Simulation summary

With PET-MAD, by classical dynamics, we obtain for F$_{3}$Na$_{4}$O$_{2}$Sc (No. 166) (element: Na, temperature: 800, vacancies: 2) a Na diffusion activation energy E$_{a}$ (2% of Na sites vacant, MD with a universal MLIP) of 0.69 eV.
With PET-MAD, by classical dynamics, we obtain for anticotunnite sodium monosulfide (element: Na, temperature: 600, vacancies: 2) (remark: the mean slope of a curved Arrhenius plot) a Na diffusion activation energy E$_{a}$ (2% of Na sites vacant, MD with a universal MLIP) of 0.18 eV.